* Zn_Si at the (011) twin boundary in C54 TiSi2, solute coverage of one atom per 1.13 nm², a < b < c setting: PBEsol (remark: not checked against measurements; the fracture surfaces are metastable) change in Griffith work of interfacial separation per solute atom (Rice-Wang, negative if embrittling), solute at the energetically preferred site on either fracture surface -0.73 eV